First-principles data

the reaction Ni(CH3CH(CH3)NC(CH3)NC(CH3)CH3)(iPr-amd)* → Ni(iPr-amd)* + CH3CH(CH3)NC(CH3)NC(CH3)CH3* on Ni-terminated δ-Ni2Si(100) (axes b < a < c) (iPr-amd: N,N'-diisopropylacetamidinate) was studied in optB88-vdW//rev-vdW-DF2 (remark: the same calculation in rev-vdW-DF2 missed its lab check), where its activation energy from the adsorbed reactant equals 0.19 eV. the CH₃CH₂CH₃* → CH₃CH₂CH₂* + H* step on the Si-terminated RhSi(011) slab (MnP prototype, axes b < a < c) was studied in rev-vdW-DF2 (remark: this method missed its lab check), where its activation energy from the adsorbed reactant equals 1.15 eV and its energy of the activated complex relative to the reactant in the gas phase equals 0.79 eV. the reaction N2* → 2 N* on Rh(111) precovered with 6.0 N per nm² (1.01 nm² cell) was studied in r²SCAN+rVV10//rev-vdW-DF2 (remark: the same calculation in rev-vdW-DF2 missed its lab check on clean surfaces' barriers; the layer has a lower arrangement that the search missed; the slab's lower magnetic state isn't used), where its activation energy from the adsorbed reactant equals 3.15 eV, its energy of the activated complex relative to the reactant in the gas phase equals 2.43 eV and its ΔETS relative to the clean surface (gas-phase reference for both) equals 0.98 eV. Within optB88-vdW//rev-vdW-DF2, the surface reaction Ru(C₂H₅)(CO)₂_ads → Ru(CO)₂_ads + C₂H₅_ads over Ru(10-15) (remark: the same calculation in rev-vdW-DF2 missed its lab check) is found to have an activation energy from the adsorbed reactant of 0.15 eV. Within r²SCAN+rVV10//rev-vdW-DF2, the dissociation of adsorbed HCOOH into adsorbed CHOH and O on O-precovered Mo(110) (6.2 O atoms per nm²) (1.12 nm² cell) (remark: the same calculation in rev-vdW-DF2 missed its lab check on clean surfaces' barriers; the layer rearranges into a higher form than its reference, and a lower one may exist; the barrier may be too high, as the path starts above the reactants' lowest state) is found to have an activation energy from the adsorbed reactant of 0.39 eV. Within rev-vdW-DF2, the dissociation of adsorbed CH₂CNCH into adsorbed CHCNCH and H on the Al/Ir-terminated IrAl(110) surface (remark: this method missed its lab check) is found to have an activation energy from the adsorbed reactant of 0.49 eV. the reaction SiH2I* → SiHI* + H* on Si-terminated tetragonal MoSi2(112) was studied in RPBE//rev-vdW-DF2, where its activation energy from the adsorbed reactant equals 0.82 eV. Within rev-vdW-DF2, the reaction HCHO* → HCO* + H* on Si-terminated C49-TiSi2(021) (axes a < c < b) (remark: this method missed its lab check; the surface itself rearranges) is found to have an activation energy from the adsorbed reactant of 1.08 eV. Within optB88-vdW//rev-vdW-DF2, dissociation of adsorbed CHOH into COH* and H* on Al-terminated θ-CuAl₂(001) (remark: the same calculation in rev-vdW-DF2 missed its lab check) is found to have an activation energy from the adsorbed reactant of 1.75 eV. Within r²SCAN+rVV10//rev-vdW-DF2, the H-transfer step from adsorbed CH₂CO to the Ir(111) surface, CH₂CO* → CHCO* + H* (remark: the same calculation in rev-vdW-DF2 missed its lab check) is found to have an activation energy from the adsorbed reactant of 0.45 eV and an energy of the activated complex relative to the reactant in the gas phase of -1.73 eV. the TiSi(210) surface reaction SiBr₂Cl* → SiBr₂* + Cl* (Si-terminated slab, cell edges b < c < a) was studied in rev-vdW-DF2 (remark: this method missed its lab check), where its activation energy from the adsorbed reactant equals 0.18 eV. Within optB88-vdW//rev-vdW-DF2, the Al₃Ti(110) surface reaction AlH(N(CH₃)₂) → AlH + N(CH₃)₂ (Al termination, all species adsorbed) (remark: the same calculation in rev-vdW-DF2 missed its lab check) is found to have an activation energy from the adsorbed reactant of 0.84 eV. Within RPBE//rev-vdW-DF2, the decomposition of adsorbed CHC(CH)N to adsorbed CHCCH and adsorbed N on silicon-terminated CoSi₂(111) with 16.1 preadsorbed silicon atoms per square nanometer (1.12 nm² cell) is found to have an activation energy from the adsorbed reactant of 0.98 eV and a ΔETS relative to the clean surface (gas-phase reference for both) of 0.51 eV. Within optB88-vdW//rev-vdW-DF2, AlH(CH₃)₂Br(ads) → AlH(CH₃)Br(ads) + CH₃(ads) on mixed-terminated (Al/Sc) Al₃Sc(111) (remark: the same calculation in rev-vdW-DF2 missed its lab check; only an estimate, as no saddle converged; further bonds break past the saddle) is found to have an activation energy from the adsorbed reactant of 1.04 eV. Within r²SCAN+rVV10//rev-vdW-DF2, the decomposition of adsorbed TaBr₂ to adsorbed TaBr and adsorbed Br on the nitrogen-terminated (10-11) face of ε-TaN (remark: the same calculation in rev-vdW-DF2 missed its lab check; the top lies below the separated reactants or products) is found to have an activation energy from the adsorbed reactant of -0.01 eV. the reaction Mo(N(CH3)2)(NH2)* → Mo(HN(CH3)2)(NH)* on Mo/N-terminated β-Mo2N(001) was studied in r²SCAN+rVV10//rev-vdW-DF2 (remark: the same calculation in rev-vdW-DF2 missed its lab check), where its activation energy from the adsorbed reactant equals 2.10 eV. CoH(PF₃)₂(ads) → CoH(PF₃)(ads) + PF₃(ads) on mixed-terminated (Co/Si) CoSi(100) was studied in RPBE//rev-vdW-DF2, where its activation energy from the adsorbed reactant equals 0.68 eV. the reaction SiH2F2* → SiHF2* + H* on W(110) was studied in optB88-vdW//rev-vdW-DF2 (remark: the same calculation in rev-vdW-DF2 missed its lab check; it probably has a faster way to split), where its activation energy from the adsorbed reactant equals 0.09 eV and its energy of the activated complex relative to the reactant in the gas phase equals -2.04 eV. Ti(NH₃)Cl₃(ads) → TiCl₃(ads) + NH₃(ads) on mixed-terminated (N/Ti) TiN(100) was studied in RPBE//rev-vdW-DF2, where its activation energy from the adsorbed reactant equals 0.51 eV. SiHOCH₃* → CH₃O* + SiH* on HfSi(210) (Si-term., b < c < a) was studied in r²SCAN+rVV10//rev-vdW-DF2 (remark: the same calculation in rev-vdW-DF2 missed its lab check), where its activation energy from the adsorbed reactant equals 0.46 eV. Within r²SCAN+rVV10//rev-vdW-DF2, the reaction AlH(acac)* → Al(acac)* + H* on Al-terminated RuAl(100) (acac: acetylacetonate) (remark: the same calculation in rev-vdW-DF2 missed its lab check) is found to have an activation energy from the adsorbed reactant of 1.58 eV. Within RPBE//rev-vdW-DF2, the dissociation of adsorbed Ni(CH₂CHCH₂)₂ into adsorbed Ni(CH₂CHCH₂)(CH₂CHCH) and H on the Al/Ni-terminated NiAl(110) surface (remark: the reactant is unbound in this method, so this means little) is found to have an activation energy from the adsorbed reactant of 0.75 eV.